Simulation summary

Task: estimate the LAK on r2SCAN geometries result for an O atom (bonded to 2 In, 1 Ga and 1 Zn; 3.60 Å from the defect) at an O vacancy holding two H (charge +2; as one H on metal and a hydroxyl; the missing O was bonded to 2 In and 1 Ga; nearest metals Ga at 1.8 Å, In at 2.1 Å, In at 3.0 Å, Ga at 3.7 Å and Ga at 3.7 Å) in InGaZnO4 in the amorphous phase (remark: such values missed their lab check; a learned potential made the glass).
Answer: ¹⁷O quadrupolar coupling constant C_Q 2.88 MHz

Task: estimate the ωB97M-V/SMD//B3LYP-D4 result for aqueous Ge-H bond breaking on germanium (GeH(GeH3)(OH)-H cluster) with HF as the etching species (3 additional explicit water molecules, 1 M etchant, direct pathway without adduct formation) (remark: this method missed its lab check; ωB97M-V's barriers for Ge and SiGe are far above those from measured etch rates).
Answer: ΔE‡_elec(gas) contribution to ΔG‡ (25 °C) 92.3 kJ/mol, continuum solvation contribution to ΔG‡ at 25 °C -9.7 kJ/mol, vibrational zero-point term in the activation Gibbs energy at T = 25 °C -4.9 kJ/mol, thermal enthalpy contribution to ΔG‡ at 25 °C 1.9 kJ/mol and entropic barrier −TΔS‡ at 25 °C 45.0 kJ/mol

Task: estimate the LAK on r2SCAN geometries result for Bi-substituted InAs (F-43m, 1.56% Bi occupancy on the As site, 2.8×10²⁰ cm⁻³) (regular array of uncharged dopant atoms, r2SCAN+rVV10-optimized cell of the undoped host, spin-orbit effects omitted) (remark: not checked against measurements).
Answer: shift of the valence band maximum on doping, referenced to the host atomic cores 0.049 eV, spectral weight retained by the valence band edge 93 %, fraction of the valence band edge state on bismuth 5.5 %, CBM shift upon doping, with host-core alignment 0.008 eV, retained spectral weight at the conduction band minimum (CBM) 99 % and bismuth character of the conduction band edge 0.6 %

Task: estimate the transition-state theory on rev-vdW-DF2//r2SCAN+rVV10 (no better than guessing on published processes) result for the initial uptake of bis(cyclopentadienyl)cobalt after the inhibitor acetylacetone (enol) (100 Pa; a layer with a one-molecule gap in each cell wherever it stays) on bare Co(0001) versus amorphous SiO2 with 4.1 OH per nm² (precursor at 10 Pa) (remark: this method missed its lab check on sticking probabilities; first steps on ideal surfaces, not a film's selectivity; one patch of a glass that a learned potential made; the slab has a lower form; this approach missed its lab check on selectivity; uptake on Co(0001) may be too high).
Answer: log10 of the Co(0001)/SiO2 uptake rate ratio at 150 °C 11.5, log10 of the Co(0001)/SiO2 uptake rate ratio at 250 °C 9.1 and log10 of the Co(0001)/SiO2 uptake rate ratio at 350 °C 7.3

Task: estimate the r2SCAN+rVV10 on r2SCAN geometries result for the recoil ejection of Br from the surface of initially bare monoclinic HfO2(-111), then modified (O replaced by 2 Br: 3.1 per nm²) (kick along the outward normal to the Br atom, which has 1 Br-Hf bond to the surface and is outermost, 1.31 nm² cell at 0 K) (remark: not checked against measurements).
Answer: unrelaxed removal energy of neutral Br (all atoms fixed) 5.09 eV

Q: What does r2SCAN+rVV10 give for a rutile TiO2 supercell (8 formula units) containing 1 oxygen vacancy and 2 La substituting for Ti (minimum-energy arrangement among those tried, (001) film, biaxial in-plane strain = -2%, P1, ideal rutile coordinate system with a ≤ b) (remark: not checked against measurements; the rutile cell is partly reconstructed)?
A: The a-axis lattice constant is 4.903 Å, the b-axis length is 4.963 Å, the unit-cell dimension c is 3.179 Å, the formula-unit volume is 37.64 Å³ and the maximum absolute deviation of the lattice angles α, β, γ from 90° is 11.9 deg.

Q: What does HSE06 on r2SCAN geometries give for an In atom (bonded to 5 O at 2.12 to 2.18 Å) in In2O3 in the amorphous phase (pristine, quenched model 1) (remark: such values missed their lab check, which had only other elements; a learned potential made the glass; the sign means little, as η is near 1)?
A: The ¹¹⁵In quadrupolar coupling constant C_Q is 152 MHz.

Q: What does detailed balance with unit sticking on rev-vdW-DF2 give for SiFI3 on CsCl-structured RuSi(110), mixed Ru/Si termination (remark: this method missed its lab check on binding energies; some starts fell apart, so it may be short-lived)?
A: The log₁₀ of the desorption rate coefficient in s⁻¹ at 200 °C is 6.0, the log₁₀ of the desorption rate coefficient in s⁻¹ at 300 °C is 7.9 and the log₁₀ of the desorption rate coefficient in s⁻¹ at 400 °C is 9.2.

Task: estimate the harmonic transition-state theory on r2SCAN+rVV10//rev-vdW-DF2 result for the reaction Al(acac)Cl* → AlCl* + acac* on Al-terminated θ-CuAl2(001) (acac: acetylacetonate) (remark: the same calculation in rev-vdW-DF2 missed its lab check on barriers; the surface itself rearranges; DFT didn't follow the whole path).
Answer: base-10 logarithm of the forward reaction rate constant in s⁻¹ at 200 °C 3.9, base-10 logarithm of the forward reaction rate constant in s⁻¹ at 300 °C 5.4, base-10 logarithm of the forward reaction rate constant in s⁻¹ at 400 °C 6.5 and base-10 logarithm of the per-site reverse rate constant in s⁻¹ at 300 °C and unit coverages 11.3

Task: estimate the LAK on r2SCAN geometries result for a Ga atom (bonded to 5 O; 3.57 Å from the defect) at interstitial H (charge -1; as H on metal; nearest metals Zn at 1.9 Å, In at 1.9 Å, Ga at 2.6 Å, In at 2.8 Å and Zn at 2.8 Å) in amorphous mixed oxide of indium, gallium and zinc in the atomic proportions 1:3:2 (remark: such values missed their lab check; a learned potential made the glass; usually not the lowest form at this charge; includes a lasting rearrangement of the glass; the sign means little, as η is near 1).
Answer: ⁷¹Ga quadrupolar coupling constant C_Q 14.8 MHz

Task: estimate the a mean-field microkinetic model on optB88-vdW//rev-vdW-DF2 (worse than guessing on published processes) result for thermal ALD of WSi2 on Si-terminated tetragonal WSi2(112) from WBr5, then Si2H6 (doses: 10 Pa for 2 s then 100 Pa for 10 s, with 5 s purges) (remark: this model missed its lab check; growth from the precursor alone may be false; some by-products' volatility is assumed; saturation is unsure, as dense layers rebuild the surface; a dose's limit may be the assumed depth at some temperatures; near this end, the outcome rests on a by-product's vapour pressure, which is very unsure).
Answer: ALD window start temperature (temperature scan 50 to 400 °C) 250 °C

Task: estimate the HSE06 ΔSCF on r2SCAN+rVV10 geometries result for a C atom (in C4H12HfO4; bonded to 3 H and O; C-O 1.39 Å; one of 3 alike) of reacted Hf(OMe)4 (turned into C4H12FHfO4 (with F from the slab, on Si)) on β-Si3N4(0001) with 6.0 F and 6.0 NH per nm² (coverage = 0.67/nm2) (remark: not checked against measurements; other products may be lower).
Answer: C 1s binding energy shift relative to C bonded to 3 H and O in gas-phase Hf(OMe)4 -0.62 eV